Simulation summary

r2SCAN run on substitutional Ni at the Al site of the Σ5 (310)[001] symmetric tilt grain boundary in CsCl-type IrAl, solute at the most compressed Al site of the GB, 1 atom per 0.85 nm² (remark: not checked against measurements) finished: segregation energy E_seg (zero: solute substituting in bulk IrAl, negative: bound) = 0.59 eV
r2SCAN with semicore states run on a-InGaZnO (In:Ga:Zn = 1:1:2), Zn atom (bonded to 4 O at 1.90 to 2.01 Å), quenched, defect-free, sample ID 7 (remark: such values missed their lab check; a learned potential made the glass) finished: QCC C_Q for Zn-67 = 13.6 MHz
DD-RSH-CAM run on zinc blende cadmium telluride, Ba-on-Cd substitution (Ba_Cd) (remark: spin-orbit coupling matters here, and is left out; a charge may not be stable) finished: E(0/+2) - E_VBM = 0.18 eV, E_CBM - E(0/+2) = 1.78 eV
LAK + Boltzmann transport run on fluorite PtAl2(110) with 16.2 O atoms per nm², deposited at random and annealed, averaged over 2 configurations, surface cell area 148 Å² (remark: the same calculation in r2SCAN missed its lab check on pure metals) finished: diffusivity of surface scattering, 1 - p (0 if perfectly specular) = 0.856, (ρ_film − ρ0)·t/2 for a thick film with two identical surfaces, averaged over current directions = 12.46 μΩ cm nm, surface-scattering contribution to the resistivity–thickness product per surface, thick-film limit, current along [1-10] = 11.96 μΩ cm nm, surface-scattering contribution to the resistivity–thickness product per surface, thick-film limit, current along [001] = 12.97 μΩ cm nm
PBEsol ΔSCF on r2SCAN+rVV10 geometries run on pristine cobalt (0001) substrate, Si atom (in C5H16NSi2; bonded to N and 2 C, and to Co of the surface) of reacted SiMe3(NHSiMe3) (split into C5H16NSi2 (on Co) and CH3 (on Co)), surface concentration Γ = 0.68 nm⁻² (remark: its lab check passed, but had no case like this; other products may be lower) finished: Si 2p3/2 core-level binding energy (CLBE, Fermi-level reference, aligned to one measured peak) = 99.93 eV
r2SCAN+rVV10//rev-vdW-DF2 run on CH3OH* → CH3O* + H* on acac-precovered Ir(111) (1.9 acac/nm²), 1.61 nm² cell, acac: acetylacetonate (remark: the same calculation in rev-vdW-DF2 missed its lab check on clean surfaces' barriers; the barrier may be too high, as the path starts above the reactants' lowest state; the clean surface's cell may differ in width) finished: transition-state energy relative to that on the clean surface, both referenced to the gas phase = -0.02 eV
RPBE run on single nickel adatom on copper (111) subjected to 3% in-plane biaxial compression (remark: the same calculation in r2SCAN+rVV10 missed its lab check on metal adatoms; functionals disagree on its spin) finished: E_ads (vs. isolated atom, negative = bound) = -2.567 eV
PBEsol on HSE06 geometries run on amorphous Al2O3 on amorphous In3GaZn2O8, O vacancy (charge +2; 6.8 Å into the amorphous In3GaZn2O8 from the interface; nearest its centre are O at 1.7 Å, Zn at 2.2 Å and Zn at 2.4 Å) in a stack (remark: atoms' shifts narrowly missed their lab check; one small model of the interface; includes a wider rearrangement of the stack; an unsure alignment) finished: defect-induced O 1s core-level binding-energy shift without final-state effects, for an individual atom 1.7 Å from the defect centre = -0.23 eV, defect-induced Zn 2p core-level binding-energy shift without final-state effects, for an individual atom 2.2 Å from the defect centre = 1.15 eV, defect-induced Zn 2p core-level binding-energy shift without final-state effects, for an individual atom 2.4 Å from the defect centre = 0.46 eV, defect-induced O 1s core-level binding-energy shift without final-state effects, for an individual atom 2.5 Å from the defect centre = 0.71 eV, defect-induced Zn 2p core-level binding-energy shift without final-state effects, for an individual atom 2.7 Å from the defect centre = 0.24 eV, defect-induced O 1s core-level binding-energy shift without final-state effects, for an individual atom 3.0 Å from the defect centre = -0.20 eV
DD-RSH-CAM run on Al8SbAs7 (F-43m), Cl on Sb's site, an ordered alloy finished: dNN(Cl–Al) at q = +2 = 2.63 angstrom, distance of the Cl atom from the lattice site, charge +2 = 0.03 angstrom, dNN(Cl–Al) at q = +1 = 2.50 angstrom, distance of the Cl atom from the lattice site, charge +1 = 0.23 angstrom, dNN(Cl–Al) at q = 0 = 2.51 angstrom, distance of the Cl atom from the lattice site, charge 0 = 0.28 angstrom
LAK on r2SCAN geometries run on amorphous indium zinc oxide with an atomic In:Zn ratio of 1:2, O atom (bonded to 4 Zn; 3.92 Å from the defect) at interstitial H (charge +1; as a hydroxyl; nearest metals Zn at 2.3 Å, Zn at 2.5 Å, Zn at 2.5 Å, In at 2.6 Å and Zn at 2.7 Å) (remark: such values missed their lab check; a learned potential made the glass) finished: C_Q (e²qQ/h) of ¹⁷O = 1.18 MHz
r2SCAN run on amorphous indium gallium oxide with an atomic In:Ga ratio of 3:1, Ga atom (bonded to 4 O; 3.82 Å from the defect) at an O vacancy (charge +2; the missing O was bonded to 3 In; nearest metals In at 2.2 Å, In at 2.3 Å, In at 2.4 Å, Ga at 3.6 Å and Ga at 3.8 Å) (remark: not checked against measurements; a learned potential made the glass; includes a lasting rearrangement of the glass; without the cell's charged background, about 0.2 eV higher per unit of positive charge; with the core hole its sign may differ) finished: initial-state Ga 1s core-level binding energy shift relative to the Ga average in the defect-free film = 0.23 eV, change in the atom's initial-state Ga 1s binding energy on introducing the defect = 0.19 eV
PBEsol run on barium and tungsten co-doped Hf0.5Zr0.5O2, monoclinic P21/c polymorph, 3.12% and 3.12% of cation sites respectively, cell and ions relaxed to zero stress, single Hf15Zr15BaWO64 SQS cell (remark: not checked against measurements) finished: energy relative to the polar o-phase (Pca2_1) = -42.8 meV per formula unit